Calculated properties

Q: What does r2SCAN+rVV10 give for GdO$_{3}$N (space group Aem2, orthorhombic)?
A: The mass density is 5.62 g/cm^3, the formation energy ΔE$_{cp}$ relative to the most competing phases is 88 meV/atom and the cohesive energy is 5.51 eV atom⁻¹.